First-principles data

r2SCAN meta-GGA run on amorphous InGaZnO4, O atom (bonded to 2 In and 1 Ga; 2.86 Å from the defect) at an O vacancy (charge +2; the missing O was bonded to 2 In and 1 Ga; nearest metals Ga at 2.1 Å, In at 2.5 Å, In at 2.5 Å, Ga at 2.6 Å and Ga at 3.3 Å) (remark: not checked against measurements; a learned potential made the glass; without the cell's charged background, about 0.2 eV higher per unit of positive charge; with the core hole its sign may differ) finished: initial-state ΔBE(O 1s) vs. the O mean in the defect-free film = 0.05 eV, initial-state ΔBE(O 1s) vs. the same atom without the defect = 0.20 eV